Simulation summary

According to r²SCAN, Cu<sub>2</sub>Ba<sub>4</sub>Tl<sub>2</sub>O<sub>9</sub> [Pmmm] has a formation energy of -1.80 eV/atom.
At the r²SCAN level, corundum-type Ti2O3 [R-3c] shows a calculated density of 4.63 g/cm3, an energy above the convex hull of competing phases of -22 meV per atom, an atomisation energy per atom of 6.74 eV/atom and an electronic density of states at the Fermi level N(E<sub>F</sub>) of 0.22 per eV per atom. Experiment gives it a density of 4.49 g/cm³ (corundum) and a cohesive energy of 6.7 eV per atom (heat of atomization of crystalline solid).
At the diffusion Monte Carlo on cohesion (with LDA's fixed nodes) level, cubic Ca<sub>2</sub>Si shows a cohesive energy E<sub>coh</sub> from diffusion quantum Monte Carlo of 3.28 eV/atom.
According to AFQMC on cohesion (with the RPA's size correction), SrGeB<sub>2</sub>O<sub>6</sub> [R-3] has an E<sub>coh</sub> (AFQMC) of 6.06 eV/atom and a correlation share of E<sub>coh</sub> of 31 %.
According to PBE, HfB<sub>2</sub> [R-3m] has a formation energy of -0.60 eV/atom. When HfB2 (hexagonal, P6/mmm) is measured, the formation enthalpy is -336.6 kJ/mol (298 K).
At the r²SCAN+rVV10 level, TcCl3 [C2/m] (remark: the magnetic order is undecided) shows a largest site-resolved magnetic moment of 0.71 Bohr magnetons, a spontaneous magnetization of 0.00 T and an E(lowest non-FM order) − E(FM) of -1 meV per magnetic atom.
At the r²SCAN level, Ga<sub>8</sub>Zn<sub>9</sub>Sr<sub>2</sub> [R-3m] shows a magnetization M of 0.00 μB/atom.
According to PBE, Mo<sub>2</sub>SrP<sub>2</sub> [I4/mmm] has a formation energy of -0.64 eV/atom.
At the PBEsol+U, of the electrons alone, at long wavelengths level, Rb2LiMoCl6 [R3] shows a refractive index n of 1.737 and a birefringence δ of 0.049.
According to r²SCAN, RbCaOsO4 [P4/nmm] has a calculated density of 6.35 g/cm3 and an atomisation energy per atom of 5.11 eV/atom.
At the r²SCANh level, Zn<sub>2</sub>SiS<sub>4</sub> [Pmc2<sub>1</sub>] shows a mean atomic volume of 20.7 Å^3/atom.
According to HSE06, BiF<sub>3</sub> [Fm-3m] has a calculated minimum direct band gap of 5.95 eV.